First-principles data

We ran DFT (LDA) on InAlS2 in I212121, No. 24 (remark: doubtful: it includes the strain energy of another functional's geometry) and found that its energy of formation is -0.7 eV per atom.